{"formula": "Cl-modified TiN(100) (8.4 Cl nm⁻² added to the bare surface)", "case": "recoil ejection of TiCl from the surface, TiCl launched as a whole with 10.87 eV along the outward normal, its Ti having 5 bonds to surface N and lying 2.21 Å below the outermost atom, 0.71 nm² surface cell, T = 0 K, single trajectory", "xc": "r²SCAN molecular dynamics", "force pulling the TiCl fragment back toward the surface at 10.25 fs [eV/Å]": 2.40, "force pulling the TiCl fragment back toward the surface at 21.51 fs [eV/Å]": 3.11, "force pulling the TiCl fragment back toward the surface at 33.32 fs [eV/Å]": 2.96, "force pulling the TiCl fragment back toward the surface at 46.19 fs [eV/Å]": 1.20, "force pulling the TiCl fragment back toward the surface at 60.48 fs [eV/Å]": 0.55, "force pulling the TiCl fragment back toward the surface at 74.55 fs [eV/Å]": 0.82}